ReMoSe2S2, nanosheet by PET-MAD-S 1.6 (machine-learned potential) -> mixing energy relative to isostructural MoReS4 and MoReSe4 sheets -2.853 meV atom⁻¹